We ran r2SCAN+rVV10 with HSE06 band edges on a zinc-on-tin antisite in chalcopyrite-type zinc tin antimonide (under the most favorable growth conditions for the defect) (remark: further charges may be stable) and found that its energy of defect formation with the Fermi level at the gap centre is 0.18 eV.
We ran r2SCAN+rVV10 with HSE06 band edges on an arsenic atom occupying a selenium lattice site in silicon(IV) selenide in P2_1/c (on the 4e position, fractional coordinates 0.49, 0.19, 0.73) and found that its donor level (+/0) above E_v is 0.61 eV, its donor ionization energy (+/0) is 2.63 eV, its acceptor ionization energy (0/-) is 1.64 eV and its acceptor level (0/-) below E_c is 1.60 eV.
When a (102)-oriented GdBi2O4Cl surface in P4/mmm (terminated by O over O and Bi) is calculated with r2SCAN, the surface formation energy is 0.59 J/m2.
We ran r2SCAN with HSE06 band edges on a sulfur atom occupying an oxygen lattice site in alpha-PbO2-type stannic oxide in Pbcn (under the most favorable growth conditions for the defect) (remark: further charges may be stable) and found that its energy of defect formation with the Fermi level at the gap centre is 1.50 eV.
When a (110)-oriented AuCu3-type ScIn3 surface in Pm-3m (terminated by a half-occupied layer of ScIn over 2 In) is calculated with r2SCAN, the work function is 3.91 eV.
When a dysprosium atom occupying an indium lattice site in InAlTe3 in Cc is calculated with r2SCAN+rVV10 with HSE06 band edges, the full width at half maximum of the emission band at 300 K for hole capture at charge -2 is 0.43 eV.
When the boron vacancy in Li4Ca(BO3)2 in Pnnm is calculated with r2SCAN with HSE06 band edges, the double donor level (2+/+) above E_v is 0.50 eV, the double donor level (2+/+) below E_c is 6.18 eV, the donor level (+/0) above E_v is 2.29 eV, the donor ionization energy (+/0) is 4.39 eV, the acceptor ionization energy (0/-) is 2.83 eV and the acceptor level (0/-) below E_c is 3.85 eV.
We ran r2SCAN on a (100)-oriented Zr2CuSb3 surface in P-4m2 (terminated by ZrCuSb over ZrSb2 and, on the other side, terminated by ZrSb2 over ZrCuSb) and found that its mean specific surface energy is 1.32 J/m2 and its isotropic part of the mean tensile surface stress is 0.1 N/m.